We ran DFT-r2SCAN on orthorhombic Pt₃Ag₇ [#38] and found that its PDOS(E_F) of platinum 5d orbitals per eV per atom of Pt is 0.41 and its PDOS(E_F) of silver 4d orbitals per eV per atom of Ag is 0.051. When In3AsS2 [Immm] is calculated with DFT-r2SCAN, the PDOS(E_F) of indium 5s orbitals per eV per atom of In is 0.22, the PDOS(E_F) of indium 5p orbitals per eV per atom of In is 0.10, the PDOS(E_F) of arsenic 4s orbitals per eV per atom of As is 0.029, the PDOS(E_F) of arsenic 4p orbitals per eV per atom of As is 0.18 and the PDOS(E_F) of sulfur 3p orbitals per eV per atom of S is 0.15. We ran DFT-r2SCAN on orthorhombic SmNi₄Si [#65] and found that its PDOS(E_F) of samarium 5d orbitals per eV per atom of Sm is 0.50, its PDOS(E_F) of nickel 3d orbitals per eV per atom of Ni is 0.56 and its PDOS(E_F) of silicon 3p orbitals per eV per atom of Si is 0.37. When orthorhombic Zr₂Pt₃ [#63] is calculated with DFT-r2SCAN, the PDOS(E_F) of zirconium 4d orbitals per eV per atom of Zr is 0.61 and the PDOS(E_F) of platinum 5d orbitals per eV per atom of Pt is 0.18. We ran DFT-r2SCAN on monoclinic Hf₆C₃O₂N [#12] and found that its PDOS(E_F) of hafnium 5d orbitals per eV per atom of Hf is 0.37, its PDOS(E_F) of carbon 2p orbitals per eV per atom of C is 0.058, its PDOS(E_F) of oxygen 2p orbitals per eV per atom of O is 0.076 and its PDOS(E_F) of nitrogen 2p orbitals per eV per atom of N is 0.080. When rhombohedral Sr₂PtAl [#160] is calculated with r2SCAN+rVV10, the PDOS(E_F) of strontium 4d orbitals per eV per atom of Sr is 0.71, the PDOS(E_F) of platinum 5d orbitals per eV per atom of Pt is 0.23 and the PDOS(E_F) of aluminum 3p orbitals per eV per atom of Al is 0.90. We ran DFT-r2SCAN on Pr4Mg5Ge6 [Cmc21] and found that its PDOS(E_F) of praseodymium 5d orbitals per eV per atom of Pr is 0.15, its PDOS(E_F) of germanium 4s orbitals per eV per atom of Ge is 0.004 and its PDOS(E_F) of germanium 4p orbitals per eV per atom of Ge is 0.10. We ran DFT-r2SCAN on Dy4Co3Ga16 [P4/mmm] and found that its PDOS(E_F) of dysprosium 5d orbitals per eV per atom of Dy is 0.18, its PDOS(E_F) of cobalt 3d orbitals per eV per atom of Co is 0.31, its PDOS(E_F) of gallium 4s orbitals per eV per atom of Ga is 0.019 and its PDOS(E_F) of gallium 4p orbitals per eV per atom of Ga is 0.11. We ran r2SCAN+rVV10 on monoclinic Ag₃Sn₂GeTe₆ [#12] and found that its PDOS(E_F) of tellurium 5p orbitals per eV per atom of Te is 0.29. We ran DFT-r2SCAN on orthorhombic Y₆Pd₂Ga [#71] and found that its PDOS(E_F) of yttrium 4d orbitals per eV per atom of Y is 0.78, its PDOS(E_F) of palladium 4d orbitals per eV per atom of Pd is 0.10, its PDOS(E_F) of gallium 4s orbitals per eV per atom of Ga is 0.029 and its PDOS(E_F) of gallium 4p orbitals per eV per atom of Ga is 0.26. When monoclinic Cu₂Sb₂Se₅ [#12] is calculated with r2SCAN+rVV10, the PDOS(E_F) of copper 3d orbitals per eV per atom of Cu is 0.56, the PDOS(E_F) of antimony 5s orbitals per eV per atom of Sb is 0.059, the PDOS(E_F) of antimony 5p orbitals per eV per atom of Sb is 0.10 and the PDOS(E_F) of selenium 4p orbitals per eV per atom of Se is 0.63. We ran DFT-r2SCAN on monoclinic Sr₃Ag₂Si₄ [#12] and found that its PDOS(E_F) of strontium 4d orbitals per eV per atom of Sr is 0.49, its PDOS(E_F) of silver 4d orbitals per eV per atom of Ag is 0.071 and its PDOS(E_F) of silicon 3p orbitals per eV per atom of Si is 0.41. We ran DFT-r2SCAN on tetragonal Ba₁₁In₆O₃ [#140] and found that its PDOS(E_F) of barium 5d orbitals per eV per atom of Ba is 0.49, its PDOS(E_F) of indium 5s orbitals per eV per atom of In is 0.023, its PDOS(E_F) of indium 5p orbitals per eV per atom of In is 1.10 and its PDOS(E_F) of oxygen 2p orbitals per eV per atom of O is 0.011. When Y2Ta4Zn3C3 [C2/c] is calculated with DFT-r2SCAN, the PDOS(E_F) of yttrium 4d orbitals per eV per atom of Y is 0.46, the PDOS(E_F) of tantalum 5d orbitals per eV per atom of Ta is 0.65, the PDOS(E_F) of zinc 3d orbitals per eV per atom of Zn is 0.016 and the PDOS(E_F) of carbon 2p orbitals per eV per atom of C is 0.12. We ran DFT-r2SCAN on monoclinic Mg₆PdAg₅ [#10] and found that its PDOS(E_F) of palladium 4d orbitals per eV per atom of Pd is 0.13 and its PDOS(E_F) of silver 4d orbitals per eV per atom of Ag is 0.028. When Hf2VCr3 [R-3m] is calculated with DFT-r2SCAN, the PDOS(E_F) of hafnium 5d orbitals per eV per atom of Hf is 0.69, the PDOS(E_F) of vanadium 3d orbitals per eV per atom of V is 0.63 and the PDOS(E_F) of chromium 3d orbitals per eV per atom of Cr is 0.64. When orthorhombic Mg₂ZrZn [#51] is calculated with DFT-r2SCAN, the PDOS(E_F) of zirconium 4d orbitals per eV per atom of Zr is 0.93 and the PDOS(E_F) of zinc 3d orbitals per eV per atom of Zn is 0.012. When orthorhombic ZnAs [#44] is calculated with DFT-r2SCAN, the PDOS(E_F) of zinc 3d orbitals per eV per atom of Zn is 0.018, the PDOS(E_F) of arsenic 4s orbitals per eV per atom of As is 0.017 and the PDOS(E_F) of arsenic 4p orbitals per eV per atom of As is 0.44. When hexagonal LaPtSnH₂ [#194] is calculated with DFT-r2SCAN, the PDOS(E_F) of lanthanum 5d orbitals per eV per atom of La is 0.38, the PDOS(E_F) of lanthanum 4f orbitals per eV per atom of La is 0.086, the PDOS(E_F) of platinum 5d orbitals per eV per atom of Pt is 0.21, the PDOS(E_F) of tin 5s orbitals per eV per atom of Sn is 0.013, the PDOS(E_F) of tin 5p orbitals per eV per atom of Sn is 0.39 and the PDOS(E_F) of hydrogen 1s orbitals per eV per atom of H is 0.024. When hexagonal ZrPt₂Zn₃ [#191] is calculated with DFT-r2SCAN, the PDOS(E_F) of zirconium 4d orbitals per eV per atom of Zr is 1.22, the PDOS(E_F) of platinum 5d orbitals per eV per atom of Pt is 0.22 and the PDOS(E_F) of zinc 3d orbitals per eV per atom of Zn is 0.015. We ran DFT-r2SCAN on rhombohedral BaSr₂Pt₉ [#166] and found that its PDOS(E_F) of barium 5d orbitals per eV per atom of Ba is 0.15, its PDOS(E_F) of strontium 4d orbitals per eV per atom of Sr is 0.11 and its PDOS(E_F) of platinum 5d orbitals per eV per atom of Pt is 0.54. We ran DFT-r2SCAN on orthorhombic Y₆PtSe₄ [#63] and found that its PDOS(E_F) of yttrium 4d orbitals per eV per atom of Y is 0.59, its PDOS(E_F) of platinum 5d orbitals per eV per atom of Pt is 0.16 and its PDOS(E_F) of selenium 4p orbitals per eV per atom of Se is 0.061. We ran DFT-r2SCAN on cubic CrRuRhGa [#216] and found that its PDOS(E_F) of chromium 3d orbitals per eV per atom of Cr is 0.042, its PDOS(E_F) of ruthenium 4d orbitals per eV per atom of Ru is 0.026, its PDOS(E_F) of rhodium 4d orbitals per eV per atom of Rh is 0.024, its PDOS(E_F) of gallium 4s orbitals per eV per atom of Ga is 0.00 and its PDOS(E_F) of gallium 4p orbitals per eV per atom of Ga is 0.002. When monoclinic Pd₂CrTe₆ [#12] is calculated with r2SCAN+rVV10, the PDOS(E_F) of palladium 4d orbitals per eV per atom of Pd is 0.087, the PDOS(E_F) of chromium 3d orbitals per eV per atom of Cr is 0.14, the PDOS(E_F) of tellurium 5s orbitals per eV per atom of Te is 0.005 and the PDOS(E_F) of tellurium 5p orbitals per eV per atom of Te is 0.41. When hexagonal LaNi₂ [#191] is calculated with DFT-r2SCAN, the PDOS(E_F) of lanthanum 5d orbitals per eV per atom of La is 0.48, the PDOS(E_F) of lanthanum 4f orbitals per eV per atom of La is 0.031 and the PDOS(E_F) of nickel 3d orbitals per eV per atom of Ni is 0.26. When hexagonal InGa₂ [#194] is calculated with DFT-r2SCAN, the PDOS(E_F) of indium 5s orbitals per eV per atom of In is 0.14, the PDOS(E_F) of indium 5p orbitals per eV per atom of In is 0.24, the PDOS(E_F) of gallium 4s orbitals per eV per atom of Ga is 0.10 and the PDOS(E_F) of gallium 4p orbitals per eV per atom of Ga is 0.29. When monoclinic La₂PdGe [#11] is calculated with DFT-r2SCAN, the PDOS(E_F) of lanthanum 5d orbitals per eV per atom of La is 0.39, the PDOS(E_F) of lanthanum 4f orbitals per eV per atom of La is 0.057, the PDOS(E_F) of palladium 4d orbitals per eV per atom of Pd is 0.088, the PDOS(E_F) of germanium 4s orbitals per eV per atom of Ge is 0.017 and the PDOS(E_F) of germanium 4p orbitals per eV per atom of Ge is 0.29. We ran r2SCAN+rVV10 on monoclinic Sr₂Pd₂Bi [#15] and found that its PDOS(E_F) of strontium 4d orbitals per eV per atom of Sr is 0.32, its PDOS(E_F) of palladium 4d orbitals per eV per atom of Pd is 0.26, its PDOS(E_F) of bismuth 6s orbitals per eV per atom of Bi is 0.019 and its PDOS(E_F) of bismuth 6p orbitals per eV per atom of Bi is 0.63. We ran DFT-r2SCAN on tetragonal Pt₁₂InSn₃ [#123] and found that its PDOS(E_F) of platinum 5d orbitals per eV per atom of Pt is 0.50, its PDOS(E_F) of indium 5s orbitals per eV per atom of In is 0.001, its PDOS(E_F) of indium 5p orbitals per eV per atom of In is 0.020, its PDOS(E_F) of tin 5s orbitals per eV per atom of Sn is 0.00 and its PDOS(E_F) of tin 5p orbitals per eV per atom of Sn is 0.031. When YAgZn [C2/m] is calculated with DFT-r2SCAN, the PDOS(E_F) of yttrium 4d orbitals per eV per atom of Y is 1.11, the PDOS(E_F) of silver 4d orbitals per eV per atom of Ag is 0.048 and the PDOS(E_F) of zinc 3d orbitals per eV per atom of Zn is 0.008. When orthorhombic Ni₂IrZn [#65] is calculated with DFT-r2SCAN, the PDOS(E_F) of nickel 3d orbitals per eV per atom of Ni is 0.82, the PDOS(E_F) of iridium 5d orbitals per eV per atom of Ir is 1.07 and the PDOS(E_F) of zinc 3d orbitals per eV per atom of Zn is 0.013. When tetragonal Zr₄Cu₃As₈ [#115] is calculated with DFT-r2SCAN, the PDOS(E_F) of zirconium 4d orbitals per eV per atom of Zr is 0.66, the PDOS(E_F) of copper 3d orbitals per eV per atom of Cu is 0.071, the PDOS(E_F) of arsenic 4s orbitals per eV per atom of As is 0.029 and the PDOS(E_F) of arsenic 4p orbitals per eV per atom of As is 0.16.